Simulation summary

Compound & Symmetry & System & Method & Remark & Result \\
\hline
CuGaSiO₄ & Cc & biaxially strained by +3% in the (001) plane, cell otherwise fixed & PBE & without LO-TO splitting & ω$_{max}$(Γ) 928 cm-1 \\
orthorhombic Ga$_3$P$_2$N & Cmc2$_1$ & - & PBEsol & - & cell parameter a 10.86 angstrom; b-axis lattice constant 6.234 angstrom; unit cell dimension c 5.905 angstrom; mass per unit volume 4.737 g/cm^3; mean nearest-neighbour distance 2.095 angstrom; shortest Ga–neighbor distance in the first coordination shell 1.966 angstrom \\